Computed values

copper in #225, cleavage through a sheet of Al on Cu sites in the (100) plane, aluminum sheet concentration 3.92/nm², equivalent to 1 in every 4 primitive planar cells, neutral supercell, to be split at an interlayer distance of 1.79 Å, Al in the still intact crystal / r²SCAN (remark: estimated from the stress that remains) / expansion perpendicular to the sheet: 0.08 Å